Computed values

Formula	Symmetry	System	Theory	Remark	Result
CsKO2	C2/c	neutral cesium vacancy, 32-atom cell	PBEsol	-	net spin moment of the cell 1 μB
H2CuSe2O6	P2_1/c	silver dopant on a copper site, 1 in 4	PBEsol	not the ground state; doubtful: the cells may be in different spin or electronic states, so their differences needn't come from the stated change	net spin moment of the cell 2 μB
thortveitite-type Sc2Ge2O7	-	lead dopant on a scandium site, 1 in 6	SOGGA11	-	net spin moment of the cell 1 μB; largest spin moment on one atom 0.293 μB
SrHfO3	R-3c	antimony dopant on a hafnium site, 1 in 6	PBEsol	-	net spin moment of the cell 1 μB; largest spin moment on one atom 0.211 μB